We ran hybrid DFT (HSE06) on a complex of Lu replacing Hf and C replacing O in monoclinic HfO2 (charge 0, spin 1/2, on the O site with 3 Hf at a mean 2.08 Å, about C1 symmetry, nucleus: Hf with 7 O at 2.04 to 2.24 Å, 3.14 Å from the atom with the most spin) (remark: the isotropic part lacks core polarization) and found that its isotropic ¹⁷⁷Hf hyperfine coupling a is 24.2 MHz and its axial ¹⁷⁷Hf hyperfine coupling b (A∥ = a + 2b) is 1.67 MHz.